Q: What does r2SCAN+rVV10 give for SnGeTeI₂ (P3m1, #156)?
A: The E_form is -0.29 eV/atom.

Task: estimate the r2SCAN+rVV10 result for BeV₂O₆ (C2, #5).
Answer: D_calc 2.87 g/cm^3, energy relative to the most stable decomposition products 13 meV/atom and cohesive energy per atom 6.03 eV/atom

Q: What does DFT (PBEsol) give for trisodium borate (Cmc2₁, #36)?
A: The static dielectric constant ε0 is 8.0.

Task: estimate the anisotropic Eliashberg theory in r2SCAN result for Re₂TcSi₂ (I4/mmm, #139).
Answer: superconducting transition temperature from anisotropic Eliashberg theory with the r2SCAN functional 0.6 K